DFT results

r²SCAN+rVV10 with HSE06 band edges predicts that I4mm BaSrTi2O6(110) [perovskite (100)] on P4mm BaTiO3(100) has a VBO (BaSrTi2O6 − BaTiO3) of -0.0865 eV and a CBO (BaSrTi2O6 − BaTiO3) of -0.0656 eV.
r²SCAN+rVV10 with HSE06 band edges predicts that the NaCl(100)/ThO2(111) interface, fit 2 has a VBO (NaCl − ThO2) of -0.700 eV and a CBO (NaCl − ThO2) of -0.0459 eV.
HSE06+SOC predicts that the junction between GeSn (Sn fraction 0.125) and Si0.0625Ge0.84375Sn0.09375, (001) orientation, at the in-plane lattice constant of Ge0.9Sn0.1 has a CBO (Si0.0625Ge0.84375Sn0.09375 − Ge0.875Sn0.125) of 0.128 eV, a VBO (Ge0.875Sn0.125 − Si0.0625Ge0.84375Sn0.09375) of 0.0751 eV, a computed band gap Eg of Ge0.875Sn0.125 of 0.259 eV and a computed band gap Eg of Si0.0625Ge0.84375Sn0.09375 of 0.462 eV.
r²SCAN+rVV10 predicts that Pnma Fe3C(010) on Fd-3m HfMo2(111) has an ideal work of separation (W_sep) of 4.73 J m-2, a smallest cross-interface atomic separation of 2.19 Å and a work function difference (Fe3C minus HfMo2) of -0.498 eV.
r²SCAN+rVV10 gives Fd-3m LaNi2(111) on P63mc AlN(10-10), fit 2 (remark: this method failed a lab check: work of separation) an ideal work of separation (W_sep) of 2.21 J m-2.
r²SCAN+rVV10 predicts that P42/mnm RuO2(100) on Pm-3m ZrRh3(110) has an ideal work of separation (W_sep) of 3.18 J m-2, a smallest cross-interface atomic separation of 2.00 Å and a work function difference (RuO2 minus ZrRh3) of 1.84 eV.
r²SCAN+rVV10 predicts that the 2D heterostructure MoSTe/WSe2 has an interlayer binding energy of 17.9 meV Å⁻², an interlayer distance of 3.74 Å and a potential step due to the interface dipole of -0.0718 eV.
r²SCAN+rVV10 gives KI(100) deposited on MgTe2(100) an ideal work of separation (W_sep) of 0.290 J m-2, a smallest cross-interface atomic separation of 3.44 Å and an interface dipole potential step ΔV of -0.832 eV.
r²SCAN+rVV10 with HSE06 band edges predicts that the Gd3Ga5O12(110)/CuGaSe2(101) interface (remark: 4f levels left out) has a VBO (Gd3Ga5O12 − CuGaSe2) of -2.45 eV and a CBO (Gd3Ga5O12 − CuGaSe2) of 1.39 eV.
a dielectric-dependent hybrid+SOC gives β-Al0.75In0.25GaO3/β-Al1.5Ga0.5O3 on β-Al0.5Ga1.5O3(010) (remark: this method failed a lab check: barrier for holes) a VBO (β-Al0.75In0.25GaO3 − β-Al1.5Ga0.5O3) of 0.185 eV.
r²SCAN+rVV10 gives GeSe(100) deposited on GeAsSe(001) an ideal work of separation (W_sep) of 0.305 J m-2, a smallest cross-interface atomic separation of 3.46 Å and an interface dipole potential step ΔV of 0.00621 eV.
r²SCAN+rVV10 with HSE06 band edges predicts that the CaF2(110)/BaSrTi2O6(110) [perovskite (100)] interface, fit 2 has a VBO (CaF2 − BaSrTi2O6) of -3.06 eV and a CBO (CaF2 − BaSrTi2O6) of 3.12 eV.